In$_2$PSb in P$\bar{4}$m2, tetragonal by GGA-PBEsol => lowest zone-centre optic mode frequency (negative when imaginary) 43.12 cm⁻¹